First-principles data

compound & symmetry & method & result \\
\hline
Li2P3 & #12 & r2SCAN & mean Bader effective charge QB of Li 0.87 e; mean Bader effective charge QB of P -0.58 e \\
Mo2La5O12 & #1 & r²SCAN+U & mean Bader effective charge QB of La 2.16 e; mean Bader effective charge QB of Mo 2.45 e; mean Bader effective charge QB of O -1.31 e \\
InFe2Zr6 & #71 & r2SCAN & mean Bader effective charge QB of Zr 0.88 e; mean Bader effective charge QB of Fe -1.88 e; mean Bader effective charge QB of In -1.53 e \\
Al10MgO16 & #160 & r2SCAN & mean Bader effective charge QB of Mg 1.75 e; mean Bader effective charge QB of Al 2.58 e; mean Bader effective charge QB of O -1.72 e \\
double perovskite ReMnBa2O6 & - & r²SCAN+U & mean Bader effective charge QB of Ba 1.60 e; mean Bader effective charge QB of Mn 1.56 e; mean Bader effective charge QB of Re 2.80 e; mean Bader effective charge QB of O -1.26 e \\
Sc5SbSe5 & #12 & r2SCAN & mean Bader effective charge QB of Sc 1.68 e; mean Bader effective charge QB of Sb -1.64 e; mean Bader effective charge QB of Se -1.35 e \\
Li4Mn3FeB4O12 & #1 & r²SCAN+U & mean Bader effective charge QB of Li 0.90 e; mean Bader effective charge QB of Mn 1.52 e; mean Bader effective charge QB of Fe 1.46 e; mean Bader effective charge QB of B 2.41 e; mean Bader effective charge QB of O -1.60 e \\
Ga2Fe5Mn5 & #12 & r2SCAN & mean Bader effective charge QB of Mn 0.26 e; mean Bader effective charge QB of Fe -0.15 e; mean Bader effective charge QB of Ga -0.26 e \\